| crystal | space group | system | method | remark | result |
|---|---|---|---|---|---|
| BaIr(11-20) slab | R-3m | t_film = 4.4 Å | DFT (r2SCAN) | - | work function 2.58 eV |
| stannite copper cobalt tin selenide | - | - | DFT (PBEsol) | - | largest on-site spin moment 1.839 Bohr magnetons |
| BiIO2Ra(1 0 0) slab | Cmcm | t_film = 6.2 Å | DFT (r2SCAN) | - | calculated E_gap 2.96 eV |
| Br3Ca3P | Pm-3m | - | DFT (r2SCAN) | - | incompressibility 40 GPa |
| AuClCsF2(1 0 0) slab | C2/m | t_film = 9.4 Å | SCAN+rVV10 | - | conduction band minimum below the vacuum level 4.71 eV |
| Pd3Ni7 | C2/m | (100) surface, 12.7 Å film | DFT (r2SCAN) | - | work function 4.38 eV |
| Au5Cu(0 1 0) slab | Amm2 | t_film = 4.3 Å | DFT (PBEsol) | doubtful | electronic DOS in a window of about ±0.2 eV centered on the Fermi energy 0.285 states/eV per atom |
| GaRhV2(1 0 0) slab | I4/mmm | t_film = 10.3 Å | hybrid DFT (HSE06) | - | work function 4.55 eV |